Calculated properties

| formula | space group | system | method | remark | result |
|---|---|---|---|---|---|
| Ir<sub>2</sub>Cu<sub>3</sub>Al<sub>3</sub> | P3m1 | - | DFT (LDA) | - | density of states within about 0.2 eV of the Fermi level 0.327 states/eV per atom |
| Pd4Ag | R-3m | +2% uniaxial strain along [11-20] | DFT (r2SCAN) | doubtful: the average over energy may be far from the value at the Fermi level itself, and can even change the other way | density of states within about 0.2 eV of the Fermi level 1.574 states/eV per atom |
| V<sub>3</sub>W<sub>2</sub>C<sub>2</sub>N<sub>3</sub> | R3m | - | LDA (VWN) | - | density of states within about 0.2 eV of the Fermi level 0.620 states/eV per atom |
| silicon | Pm-3n | - | DFT-PBEsol | doubtful: the k-mesh, or the interpolation on it, may be too coarse | density of states within about 0.2 eV of the Fermi level 0.471 states/eV per atom |
| CoReS<sub>4</sub> | Cmmm | - | LDA+U | - | density of states within about 0.2 eV of the Fermi level 0.769 states/eV per atom |
| Mn<sub>2</sub>RuGaN | P4/mmm | - | TPSS | - | density of states within about 0.2 eV of the Fermi level 0.844 states/eV per atom; spin polarisation near the Fermi level -31.42 %; largest spin moment on one atom 2.614 μB |
| HfSnSeTe<sub>3</sub> | Pm | - | r2SCAN+rVV10 | - | density of states within about 0.2 eV of the Fermi level 0.225 states/eV per atom; shear modulus (Hill average) 13.07 GPa; Young's modulus (Hill average) 33.29 GPa; Poisson's ratio (Hill average) 0.274 |
| ScMnIr | Imma | - | DFT-PBEsol | - | density of states within about 0.2 eV of the Fermi level 0.685 states/eV per atom; largest spin moment on one atom 2.267 μB |